Computed values

According to HSE06+D3, AuLaSb₂ (P4/nmm, No. 129) has an elastic constant C33 of 112 GPa, an elastic constant C44 of 45.2 GPa and an elastic constant C66 of 65.8 GPa.